{"compound": "In5AlAs2Sb4", "space_group": "No. 156", "system": "biaxial ε∥ = -2%, (0001) plane", "method": "DFT-PBEsol", "strain energy [meV atom⁻¹]": 7.781, "half-trace of the in-plane stress tensor (compression negative) [GPa]": -2.034}